Q: What does PBEsol on HSE06 geometries give for the V$_\text{O}$–Al$_\text{Hf}$ pair in HfZrO$_4$ [Pc] (polar orthorhombic phase, Hf and Zr in alternate (001) planes, charge +2, spin 1/2, on the O site with 2 Hf and 2 Zr at a mean 2.19 Å, about C1 symmetry, nucleus: Zr with 7 O at 2.01 to 2.36 Å, 2.36 Å from the atom with the most spin) (remark: the isotropic part lacks core polarization)?
A: The Zr-91 spin-dipolar hyperfine constant A$_{dip}$ (A∥ = A$_{iso}$ + 2A_dip) is -0.75 MHz.

Task: estimate the PBEsol on HSE06 geometries result for the V$_\text{O}$–N$_\text{O}$ pair in m-ZrO$_2$ (charge 0, spin 1/2, on the O site with 4 Zr at a mean 2.21 Å and the O site with 3 Zr at a mean 2.09 Å, about C1 symmetry, nucleus: Zr with 6 O at 2.04 to 2.27 Å, with the most spin) (remark: hardly checked against measurements for such a metal; the orbital term is left out, and may be large; the isotropic part lacks core polarization).
Answer: Zr-91 spin-dipolar hyperfine constant A$_{dip}$ (A∥ = A$_{iso}$ + 2A_dip) -14.0 MHz